DFT results

r²SCAN gives AcAl8Fe4 [I4/mmm] an E_f of -0.27 eV per atom.

r²SCAN gives Ga10O16Zn [R3m] an E_f of -2.03 eV per atom.

HSE06 gives RbCu3Se2 [C2] an E_f of -0.59 eV per atom.

HSEsol gives thallium tantalum selenide [I-43m] an E_f of -0.62 eV per atom.

r²SCAN predicts that Ga2SnTe [I-42d] has an E_f of -0.19 eV per atom.

r²SCAN gives strontium zinc oxide [Pnma] an E_f of -2.32 eV per atom.

HSE06+D3 predicts that B2CeClO4 [P-1] has an E_f of -2.89 eV per atom.

r²SCAN predicts that ThGe2 [Cmcm] has an E_f of -0.65 eV per atom.